Computed values

Q: What does r2SCAN+rVV10 give for a cubic Mg2Ge(110)/rhombohedral InF3(01-12) stack?
A: The work of interfacial separation is 1.99 J m-2, the d_min (film–substrate) is 1.91 Å and the interface dipole is -0.86 eV.

Q: What does r2SCAN+rVV10 give for monolayer WSSe (Se side down) on NbN(100)?
A: The work of separation without relaxation is 0.748 J m-2, the interfacial separation d_int is 2.963 Å, the WF of the contact is 3.172 eV and the vacuum level shift on adding the 2D layer is 1.189 eV.